Computed values

Q: What does r2SCAN+rVV10 give for KAl2GeAs (space group No. 186) (temperature: 300)?
A: The r2SCAN-BTE phonon thermal conductivity at 300 K, maximised over all directions is 8.29 W/(m K), the r2SCAN-BTE orientationally averaged lattice thermal conductivity at 300 K in the isotopically pure limit is 6.25 W/(m K), the proportion of heat-carrying phonon scattering due to four-phonon interactions in an r2SCAN BTE calculation at 300 K is 9.4 %, the phonon mean free path at which the normalized cumulative κL reaches 0.5 (BTE with r2SCAN, T = 300 K) is 25.3 nm, the lattice thermal conductivity along the a axis at 300 K from the Boltzmann transport equation with r2SCAN is 8.29 W/(m K) and the b-axis κl at T = 300 K obtained by solving the BTE with the r²SCAN functional is 8.29 W/(m K).

Q: What does r2SCAN+U give for Co2VO4 (space group P41) (temperature: 300)?
A: The 4-phonon to total scattering rate ratio τ_4ph⁻¹/τ_tot⁻¹ for heat-carrying modes (phonon BTE, r2SCAN+U, 300 K) is 4.3 % and the phonon mean free path at 50% cumulative lattice thermal conductivity at 300 K (BTE, r2SCAN+U) is 112.1 nm.

Task: estimate the HSE06 result for tin germanide (Sn4Ge25) (space group No. 82).
Answer: calculated band gap Eg 0.00 eV

Q: What does r2SCAN+rVV10 give for the (130) surface plane of calcium palladium oxide (CaPdO3) (space group No. 63)?
A: The IP is 4.57 eV.

Task: estimate the HSE06 result for MgMnB2O5 (space group No. 2) (remark: without scattering by spins).
Answer: 300 K lattice thermal conductivity (LTC) along a from the Peierls–Boltzmann equation using HSE06 5.42 W/(m K), BTE-calculated LTC along the b axis at 300 K using HSE06 4.37 W/(m K), BTE-predicted c-direction phonon thermal conductivity κph at 300 K in HSE06 4.07 W/(m K), κL,avg (300 K, isotopically pure, BTE, HSE06) 4.73 W/(m K) and lattice thermal conductivity along the most conductive direction at 300 K from the Boltzmann transport equation with HSE06 5.76 W/(m K)

Q: What does r2SCAN+U give for titanium niobium oxide (TiNb3O6) (space group No. 182) (remark: the magnetic order is undecided)?
A: The magnetic moment is 0.10 μB per atom.

Task: estimate the r2SCAN+rVV10 result for the (110) surface plane of magnesium copper silver antimonide (Mg4CuAg3Sb4) (space group No. 120).
Answer: surface formation energy 0.69 J/m^2

Task: estimate the r²SCAN result for LiErHg2 (space group Fm-3m).
Answer: cell volume per atom 21.3 A^3/atom

Q: What does HSE06 give for BeGaAsTe (space group P3m1) (carriers: electrons)?
A: The minimum eigenvalue of the electron effective mass tensor at the HSE06 level is 0.12 m0, the largest principal electron effective mass (HSE06) is 2.03 m0, the assured electron DOS mass mde calculated with the HSE06 hybrid functional is 0.24 m0, the HSE06 Fermi surface complexity factor for electrons is 1.7, the assured HSE06 conduction-band complexity factor is 1.7 and the smallest HSE06-calculated vertical energy difference between the electron band and the next band near the CB edge is 0.59 eV.

Task: estimate the HSE06 result for PbBi4Mg2Ti3O15 (space group No. 161).
Answer: calculated minimum direct band gap 4.13 eV, calculated band-gap energy (incl. SOC) 3.75 eV, ρ 7.77 g/cm3 and energy above the convex hull of competing phases 30 meV/atom

Q: What does HSE06 give for intermetallic K4Sr28Pb11Bi28 (space group No. 195)?
A: The calculated minimum direct band gap is 0.41 eV.

Q: What does r²SCAN give for vanadium boride (V3B2) (space group No. 127)?
A: The modulus of elasticity in shear is 215 GPa and the elastic modulus is 509 GPa.

Task: estimate the r²SCAN result for platinum rhenium oxide (PtRe2O6) (space group No. 162).
Answer: formation energy -1.31 eV per atom

Task: estimate the r²SCAN result for TaO(AsO4) (space group No. 36).
Answer: ion-clamped dielectric constant 3.52, lowest Γ-point optical vibrational wavenumber 79 1/cm, frequency of the highest optical mode at the Γ point (LO–TO splitting included) 1061 1/cm and average frequency of the IR-active modes 208 1/cm

Q: What does r²SCAN give for BaCd3Sn4P8 (space group P-4)?
A: The magnetic moment is 0.00 μB per atom.

Q: What does r2SCAN with the gap of HSE06, with independent particles give for magnesium zinc nitride (Mg2ZnN2) (space group No. 139) (gap: HSE06, wavelength: 193, period: 100, width: 30, height: 150)?
A: The film refractive index at 193 nm is 2.30 and the film extinction coefficient at 193 nm is 1.03.

Q: What does r²SCAN give for Ag2ZnSiTe4 (space group No. 121)?
A: The cell volume per atom is 29.9 A^3/atom.

Task: estimate the r2SCAN+DMFT at 600 K with a fixed double counting, paramagnetic, with an assumed rate for phonons result for Mn4Fe3 (space group P6/mmm) (double counting: fixed, bands: r2scan, kelvin: 600).
Answer: dc resistivity ρ at T = 600 K (DMFT) 102 μΩ cm and DMFT Seebeck coefficient at 600 K -7 μV/K

Task: estimate the r2SCAN+D4 result for NbGeSiP4 (space group R3m) (remark: the magnetic order is undecided).
Answer: magnetic moment 0.09 μB per atom

Q: What does Boltzmann equation in r2SCAN give for InHfTaO6 (space group P42nm) (temperature: 300)?
A: The orientation-averaged phonon thermal conductivity at 300 K from r²SCAN Boltzmann transport calculations is 12.40 W/(m K), the lowest directional κL at 300 K (r2SCAN) is 12.2 W/(m K), the ratio of maximum to minimum directional lattice thermal conductivity at 300 K from the Boltzmann transport equation with the r2SCAN functional is 1.05, the average frequency-normalised phonon linewidth at 300 K (Boltzmann transport, r2SCAN) is 1.82 % and the off-diagonal share of the lattice thermal conductivity at 300 K from r2SCAN Boltzmann transport is 4.32 %.

Q: What does GGA-PBEsol give for Hf2Ti3NbC2N4 (space group No. 164)?
A: The ρ is 8.92 g/cm3, the energy above the convex hull of competing phases is 46 meV/atom and the N(EF) is 0.35 per eV per atom.

Q: What does GGA-PBEsol give for tantalum aluminum carbide (TaAlC2) (space group No. 166)?
A: The bulk modulus B is 262 GPa.

Q: What does r²SCAN give for intermetallic IrAl4 (space group No. 12)?
A: The formation energy is -0.57 eV per atom.

Q: What does r2SCAN+U give for Ca3WO6 (tricalcium tungstate) (space group No. 7)?
A: The bulk modulus B is 123 GPa.

Q: What does r²SCAN give for ZnMnGa4S8 (space group P-4)?
A: The formation energy is -0.90 eV per atom.

Q: What does r²SCAN give for AgInMo2O8 (silver indium molybdate) (space group No. 13) (temperature: 300)?
A: The r2SCAN-BTE phonon thermal conductivity at 300 K, maximised over all directions is 3.27 W/(m K), the r2SCAN-BTE orientationally averaged lattice thermal conductivity at 300 K in the isotopically pure limit is 2.14 W/(m K), the proportion of heat-carrying phonon scattering due to four-phonon interactions in an r2SCAN BTE calculation at 300 K is 8.0 %, the phonon mean free path at which the normalized cumulative κL reaches 0.5 (BTE with r2SCAN, T = 300 K) is 8.8 nm, the lattice thermal conductivity along the a axis at 300 K from the Boltzmann transport equation with r2SCAN is 1.45 W/(m K) and the b-axis κl at T = 300 K obtained by solving the BTE with the r²SCAN functional is 1.68 W/(m K).

Q: What does HSE06 give for AlBO3 (aluminum orthoborate) (space group No. 9)?
A: The formation energy is -2.75 eV per atom.

Q: What does G0W0 from r2SCAN (with r2SCAN's spin-orbit coupling added) give for platinum tin sulfide (PtSnS) (space group No. 198)?
A: The calculated smallest direct gap from G0W0 with spin-orbit coupling is 1.41 eV and the lowest direct bandgap relative to the fundamental bandgap (one-shot GW with spin-orbit interaction) is 0.28 eV.

Task: estimate the r²SCAN result for a Mo2GeSi(10-10) slab (space group No. 187).
Answer: surface formation energy 2.27 J/m^2

Task: estimate the r²SCAN result for an intermetallic Co3PtGa5(11-20) slab (space group No. 160).
Answer: surface formation energy 1.40 J/m^2

Q: What does r2SCAN with the coupling to phonons give for antiperovskite Sc3InB (space group No. 221) (spin-orbit: if heavy)?
A: The r2SCAN electronic specific heat coefficient γ, including any spin-orbit correction is 16.63 mJ/(mol K²).

Task: estimate the r²SCAN result for InTaO3 (space group Fd-3m).
Answer: bulk modulus B 140 GPa